Calculated properties

RhPt2Cu8 (100) (space group C2/m) (12.7-Å-thick slab) was studied in r²SCAN+rVV10, where its density of states within about 0.2 eV of the Fermi level equals 0.471 states/eV per atom.
Ti6Bi2N (0001) (space group P-3m1) (9.6-Å-thick slab) was studied in r²SCAN+rVV10+SOC, where its work function equals 4.01 eV.
A neutral Na vacancy (V_{Na}) in NaBa3SbO6 (space group R-3c) (periodic cell with 44 atoms) was studied in GGA-PBEsol, where its calculated widest gap near the Fermi level equals 3.105 eV and its calculated gap between filled and empty levels equals 0.000 eV.
SrCo2Ga2 (100) (space group I4/mmm) (4.1-Å-thick slab) was studied in GGA-PBEsol, where its density of states within about 0.2 eV of the Fermi level equals 1.020 states/eV per atom and its largest spin moment on one atom equals 1.075 μB.
Y4PdCu2Zn (11-20) (space group R-3m) (12.2-Å-thick slab) was studied in GGA-PBEsol, where its work function equals 3.34 eV.
NaAlSe2 (001) (space group C2/m) (16.9-Å-thick slab) was studied in HSE, where its calculated smallest direct gap equals 3.694 eV.
Substitutional Pt on the Ag site (Pt_{Ag}) (next to 11 Ag and 1 Al) in Ag6Al (space group C2/m) (1 of 24 replaced) was studied in GGA-PBEsol, where its substitution energy equals -0.30 eV.
SrCa4Ag2 (space group P2_1/m) was studied in HSE, where its calculated band gap equals 0.00 eV.
Ti10Si7 (space group P-31m) was studied in HSE, where its density of states within about 0.4 eV of the Fermi level equals 0.483 states/eV per atom.
A neutral La-on-Hf antisite defect (La_{Hf}) in LaHfRh2 (space group P4/mmm) (32-atom host supercell, chemical potentials taken from the elemental phases) was studied in r²SCAN+D3(BJ)-ATM, where its formation energy equals 1.25 eV.
Within HSE, the (100) surface of AcZnPO (space group P4/nmm) (18.3 Å film) is found to have a mean distance to the nearest neighbour of 2.417 Å, a distance between the film's outermost nuclei of 16.62 Å and a shortest distance between two atoms of 2.326 Å.
Within GGA-PBEsol, P substituting for O (6-fold site) in A-type Y2O3 (space group P-3m1) (1 in 18) (remark: doubtful: differences from other cells or methods may come from unequal k-meshes, smearings or other settings) is found to have a largest spin moment on one atom of 0.522 μB.
Substitutional Pd on the Ru site (Pd_{Ru}) in tetragonal perovskite SrRuO3 (space group I4/mcm) (1 of 8 replaced) was studied in r²SCAN, where its density of states within about 0.4 eV of the Fermi level equals 0.268 states/eV per atom, its spin polarisation near the Fermi level equals -69.74 %, its net spin moment of the cell equals 16.04 μB and its largest spin moment on one atom equals 1.446 μB.
Rh2CoCu2Al5 (010) (space group Amm2) (8.3-Å-thick slab) was studied in GGA-PBEsol, where its mean distance to the nearest neighbour equals 2.489 Å, its distance between the film's outermost nuclei equals 6.783 Å and its shortest distance between two atoms equals 2.400 Å.
Within HSE, TaMo5Pt10 (space group Immm) is found to have a density of states within about 0.4 eV of the Fermi level of 0.759 states/eV per atom and an energy of mixing from Mo3Pt5 and Ta3Pt5 in the Cmmm structure of 33.45 meV/atom.
Within r²SCAN+SOC, NbPt3Al2 (101) (space group P4/mmm) (10.9-Å-thick slab) is found to have a calculated band gap of 0.00 eV.
Within r²SCAN, TaNbAsP (010) (space group Cm) (8.4-Å-thick slab) is found to have a mean distance to the nearest neighbour of 2.490 Å, a distance between the film's outermost nuclei of 7.071 Å and a shortest distance between two atoms of 2.383 Å.
Within GGA-PBEsol, Mn6Fe6CoNi2 (space group Cm) (remark: doubtful) is found to have a net magnetic moment of 0.10 μB per atom.
Substitutional Ge on the N site (Ge_{N}) in Ba4N2FBr (space group R-3m) (1 of 8 replaced) was studied in RS-DDH, where its calculated widest gap near the Fermi level equals 0.721 eV, its calculated gap between filled and empty levels equals 0.000 eV, its net spin moment of the cell equals 1 μB and its largest spin moment on one atom equals 0.523 μB.
Sr2Pt4GeSb3 (space group P-4m2) was studied in GGA-PBEsol, where its volume equals 22.0 Å³ per atom.
SrGa4O7 (space group C2/c) was studied in HISS, where its calculated widest gap near the Fermi level equals 5.346 eV and its calculated gap between filled and empty levels equals 5.346 eV.
Rh3PtAl4 (110) (space group P4/mmm) (8.3-Å-thick slab) was studied in r²SCAN, where its mean distance to the nearest neighbour equals 2.551 Å, its distance between the film's outermost nuclei equals 6.479 Å and its shortest distance between two atoms equals 2.470 Å.
TlAt (001) (space group Fm-3m) (3.5-Å-thick slab) was studied in r²SCAN+rVV10+SOC, where its ionization potential equals 4.66 eV.
The (110) surface of SrCa4S5 (space group C2/m) (11.4 Å film) was studied in WC, where its ionization potential equals 4.15 eV.